DFT results

Crystal, Symmetry, Case, Theory, Bulk modulus [GPa]
ordered MgAgGaSe0.5S2.5, P1, -, DFT (PBEsol), 63
gallium vanadate, Fd-3m, -, HSE06 hybrid DFT, 198
ordered Li3Sb0.5As0.5, P-6m2, 1/1 SL, PET-OMAD-S (machine-learned potential), 31
GeSi3C3Sn, R3m, -, DFT (PBEsol), 141
K2PbSnBi2, P3m1, -, DFT (PBEsol), 20
AlGaCuHf, Pmmm, -, r2SCAN meta-GGA, 128
TlCaO6Br, P312, -, GAM, 80
strontium pyrophosphate, C2/m, -, DFT (PBEsol), 81
Be2MgAs2, P-3m1, -, DFT (PBEsol), 81
GaLaGe, P6/mmm, -, DFT (PBEsol), 73
ordered Mg0.25Hg0.25Zn0.5Se, I-42m, -, SevenNet-0 (machine-learned potential), 50
In2Al4N5As, Cm, -, PET-OMat-S (machine-learned potential), 131